* LaAu2ZnAl (I-4m2, #119), (1 0 0) face, 6.3 Å slab: DFT-PBEsol work function 3.86 eV
* Cs2RbNbOF5 (I4mm), (100) surface, 13.3 Å film: DFT-r2SCAN work function 1.72 eV